DFT results

Formula; Symmetry; System; Theory; Result
Mn2Fe2AsSe2; P4/nmm; -; r2SCAN; "shear modulus 37 GPa; Young's modulus 97 GPa"
KCuRh₂O₄; P3̄m1, #164; temperature: 300; Boltzmann equation in PET-MAD, on a structure that the potential relaxed and DFT didn't; "share of the lattice thermal conductivity that is tunnelling between modes at 300 K by the Boltzmann equation in a learned potential 1.00 %; share of the heat-carrying phonons' scattering that is by four-phonon collisions at 300 K by the Boltzmann equation in a learned potential 12.0 %; free path beyond which half of the heat is carried at 300 K by the Boltzmann equation in a learned potential 61.6 nm; lattice thermal conductivity along a at 300 K by the Boltzmann equation in a learned potential 43.08 W/(m K); lattice thermal conductivity along b at 300 K by the Boltzmann equation in a learned potential 43.08 W/(m K); lattice thermal conductivity along c at 300 K by the Boltzmann equation in a learned potential 14.17 W/(m K)"